Q: What does r²SCAN+rVV10 give for BiO3Sb (R-3, #148)?
A: The energy above the hull (EAH) is 137 meV atom⁻¹, the E_coh is 4.08 eV/atom, the ρ is 8.05 g/cc and the formation energy with SOC is -1.203 eV/atom.